Calculated properties

[RPBE//r²SCAN+rVV10] CaF₂(111) surface, reaction Ca* + 2 F* + Hhfac(g) → Ca vacancy + CaF(hfac)(g) + HF(g) at a top Ca atom (originally bonded to 7 F), surface area of 1.52 nm² per cell (remark: r2SCAN+rVV10 missed its lab check on which materials etch): overall ΔE per removed atom = 4.06 eV
[r²SCAN+rVV10] free-standing (01-11) film of 6 cation layers cut from hexagonal (P-3m1) La2O3, 1 H₂O adsorbed per side per 55 Å², (2×1) surface unit cell, indices of the 3.9 × 3.9 × 6.1 Å bulk cell (remark: not checked against measurements): average bond length d_avg between surface OH and its 3 coordinating cations = 2.62 Å, mean net Bader charge of OH bridging 3 cations at the surface = -0.79 e
[PBEsol at r²SCAN's lattice] indium gallium zinc oxide (P2/m), vacancy-hydrogen pair (Va_{O}–Hᵢ), Ga and Zn ordered in rows, charge +1, Cs symmetry, local vibrational mode: the 3rd highest of 3: harmonic frequency calculated in the 84-atom host supercell with one k-point = 853 cm^-1
[GGA-PBEsol] ZrO₂:Ge (Pca2₁, Ge on 6.25% of cation sites), (001) film, 0% biaxial strain, Zr₃₀Ge₂O₆₄ SQS cell, single domain, axis 1 = long axis, axis 3 ∥ P (fluorite reference) (remark: not checked against measurements): piezoelectric strain coefficient d33,f of a clamped thin film, normal to the film plane = -4.81 pm/V
[LDA on r²SCAN+rVV10 geometries] isolated slab with 7 metal-atom layers built from bulk P21/c Hf₀.₅Zr₀.₅O₂ in the (001) orientation, Hf/Zr/Hf/Zr plane sequence, bare faces (remark: not checked against measurements): surface energy per unit area (mean of both faces) = 1.91 J m-2, energy measured from that of the bulk P21/c monoclinic structure = 454.2 meV per cation, energy of the parent bulk crystal relative to the bulk monoclinic (P21/c) phase = 0.3 meV per cation, magnitude of the vacuum-level offset between the two faces = 0.09 eV
[HSE06 ΔSCF on r²SCAN+rVV10 geometries] bare Si0.5Ge0.5(100), with buckled dimers (p(2×2)), C atom (in C2H6Al; bonded to 3 H and Al) of reacted AlMe3 (split into C2H6Al (on Ge and Si) and CH3 (on Si)), coverage 0.82 per nm² (remark: its lab check passed, but had no case like this; one random arrangement of the alloy; other products may be lower): C 1s BE (vs. E_vac of the adsorbate-free surface, one-point calibration to experiment) = 288.77 eV
[r2SCAN meta-GGA] baddeleyite-type hafnium dioxide, tantalum at an interstitial site (Taᵢ), spin-polarized, total moment 1 μB at charge state -2 and 0 μB at charge state -3 (remark: one charge is never the lowest (negative U); one charge would lose its carrier to a band; such energies were too low in their lab check): vertical photoionisation energy for electron release from charge state -3 = 0.51 eV
[rev-vdW-DF2] reaction PhEt* → cyclo[C(CHCH3)CHCHCHCHCH]* + H* on Ru(10-11), PhEt: ethylbenzene: C-H bond length in the transition state (breaking bond) = 1.44 Å, ν_imag of the transition state (magnitude, slab frozen) = 720 cm^-1, net Bader charge of the adsorbate at the transition state = -0.59 e, zero-point energy contribution to the forward activation barrier = -0.11 eV
[optB88-vdW//rev-vdW-DF2] TiBr₄(ads) on C54-TiSi₂(111) (Si-term., 10.3 Cl/nm² preadsorbed), in-plane cell area 1.36 nm² (remark: the same calculation in rev-vdW-DF2 missed its lab check on clean surfaces; the surface itself rearranges; the layer rearranges into a lower form than its reference; it may split as it lands; an adsorbed state may be short-lived; the layer has a lower arrangement that the search missed; may include a further rebuilding of the surface; it binds differently on the clean surface): adsorption energy relative to that on the clean surface (positive = destabilized) = 0.42 eV
[r2SCAN meta-GGA] Sn_In + H near the a-Al₂O₃/bixbyite-In₂O₃(001) interface, 3.7 Å past interface 1 into the bixbyite In₂O₃ (remark: one site in one model; not checked against measurements): passivation reaction energy with respect to H₂ molecules, with the Fermi level at midgap of bixbyite In₂O₃ (negative = exothermic) = -0.62 eV
[rev-vdW-DF2] MoO2 adsorbed on Mo(110) (remark: some starts fell apart, so it may be short-lived): shortest molybdenum-molybdenum bond from adsorbate to surface = 2.42 Å, minimum adsorbate–surface O–Mo distance = 2.13 Å, Mo–O bond distance in the adsorbate = 2.16 Å
[HSE06 on r²SCAN geometries] amorphous In-Ga-Zn-O (In:Ga:Zn = 1:1:4), Ga atom (bonded to 5 O; 2.50 Å from the defect) at interstitial H (charge +1; as a hydroxyl; nearest metals Zn at 2.4 Å, Ga at 2.5 Å, Zn at 2.7 Å, Zn at 2.7 Å and Zn at 2.7 Å) (remark: such values missed their lab check; a learned potential made the glass; includes a lasting rearrangement of the glass): C_Q (e²qQ/h) of ⁷¹Ga = 15.4 MHz
[r²SCAN-D4//ωB97X-D3(BJ)] the gas-phase dissociative ionization e⁻ + RhH(PF3)3 → RhH(PF3)2⁺ + PF3 + 2 e⁻ (remark: not checked against measurements): Eth (thermochemical, 0 K) = 9.87 eV
[r²SCAN+rVV10] wurtzite GaN with Gd on 25% of the cation sites, stress-free, one quasi-random Ga36Gd12N48 cell (remark: not checked against measurements): open-circuit longitudinal sound velocity along the c axis = 6.32 km/s
[scalar-relativistic r²SCAN] free pair of neutral calcium and mercury atoms, lowest electronic state found, unrestricted calculation: excess of α over β electrons at an interatomic distance of 2.2 Å = 2, excess of α over β electrons at an interatomic distance of 2.4 Å = 2, excess of α over β electrons at an interatomic distance of 2.6 Å = 0.00, excess of α over β electrons at an interatomic distance of 2.8 Å = 0.00, excess of α over β electrons at an interatomic distance of 3 Å = 0.00, excess of α over β electrons at an interatomic distance of 3.25 Å = 0.00
[transition-state theory on r²SCAN+rVV10] amorphous Si₃N₄ surface with 4.3 NH₂ nm⁻² and 4.3 NH nm⁻², reaction Ru(PhEt)(Et-chd) → Ru(PhEt)* + Et-chd (Ru(PhEt)(Et-chd) = (1-ethyl-1,4-cyclohexadiene)(ethylbenzene)ruthenium) at a full inhibitor layer of acetic acid (bound by AcOH + NH2* → C2H3O2* + NH3; 4.3 per nm²), 1.16 nm² surface unit cell, gas-phase pressure of 10 Pa (remark: not checked against measurements; a spectator ligand has slipped on or left its metal; crowded by its periodic images; from a constrained structure, not a true saddle; its edge-sharing tetrahedra may be unusually reactive; one patch of a glass that a learned potential made; the products lie above the transition state; the separated products may be too high; the slab has a lower form; with estimated vibrations): log10(r_net / s⁻¹) per site at 150 °C, competing reactions neglected = -22.0, log10(r_net / s⁻¹) per site at 250 °C, competing reactions neglected = -17.6, log10(r_net / s⁻¹) per site at 350 °C, competing reactions neglected = -14.6
[GGA-PBEsol] rutile TiO₂ with 1 Ti replaced by Be and 1 oxygen vacancy in a supercell of 8 formula units, lowest-energy arrangement identified, zero stress, space group P1, ideal rutile cell setting with a ≤ b (remark: not checked against measurements): lattice constant a = 4.617 Å, cell parameter along the b axis = 4.644 Å, c-axis lattice constant = 2.923 Å, formula unit volume Vfu = 31.32 Å^3, max. cell-angle deviation from 90° = 1.9 °
[PBE0-D3(BJ)] gas-phase reaction PCl → P + Cl: BDE_298 = 339.4 kJ/mol, entropy of reaction at 298 K and 1 bar = 92 J/(mol K)
[ωB97M-V//ωB97X-D3(BJ)] the gas-phase oxygen transfer RhCl(CO)2 + N2O → RhOCl(CO)2 + N2 (remark: this method missed its lab check on activation energies; part of the path wasn't followed, so the barrier may be higher): transition-state enthalpy at 298 K (relative to the separated reactants, triplet path) = 161.8 kJ/mol
[PBEsol (partly with r²SCAN force constants) + T-matrix and Boltzmann transport] 4H-carborundum (P6₃mc), ruthenium on the carbon site (RuC), 4H polytype, quasi-cubic C site, charge q = 0, defect density 1 × 10²⁰ cm⁻³, orientation-averaged (remark: the same calculation in r2SCAN missed its lab check; from a small supercell, whose images affect the defect strongly): κL (300 K, defect mass perturbation only) = 160 W/(m·K), phonon thermal conductivity at 300 K with defect-induced force-constant changes but no mass difference = 206 W/(m·K)
[ωB97M-V//ωB97X-D3(BJ)] the gas-phase dissociative electron attachment e⁻ + InH2(NH3) → InH(NH3) + H⁻ (remark: not checked against measurements): Eth (thermochemical, 0 K) = 0.91 eV
[B2GP-PLYP-D3(BJ)//ωB97X-D3(BJ)] gas-phase dissociation BMe2(CH2tBu) → BMe2 + CH2tBu (remark: not checked against measurements): BDE(0 K) = 4.15 eV
[LAK + Boltzmann transport] fcc Cu(111) capped with a thin melt-quenched Ti layer, surface cell of 89 Å², layer of 26 atoms/nm², ensemble average over 2 samples (remark: the same calculation in r2SCAN missed its lab check; a learned potential made the layer; so thin a layer can crystallize, which makes the result depend on the cell; a lower electronic state was found but not used): diffusivity of surface scattering, 1 - p (0 if perfectly specular) = 0.743, one surface's contribution to (ρ − ρ0)d in a thick film = 8.72 μΩ cm nm
[transition-state theory on r²SCAN+rVV10] bare TiN(100), reaction Mo(NMe2)4 → C8H23MoN4* + H* (by C-H scission, on the surface's metal atoms; Mo(NMe2)4 = tetrakis(dimethylamido)molybdenum) at a full inhibitor layer of bis(dimethylamino)dimethylsilane (bound by SiMe2(NMe2)2 → SiC4H12N* + C2H6N*; 1.1 per nm²), less one molecule per cell,, 1.78 nm² cell, gas at 10 Pa (remark: not checked against measurements; with estimated vibrations): log10(r_net / s⁻¹) per site at 150 °C, competing reactions neglected = -15.3, log10(r_net / s⁻¹) per site at 250 °C, competing reactions neglected = -9.9, log10(r_net / s⁻¹) per site at 350 °C, competing reactions neglected = -6.2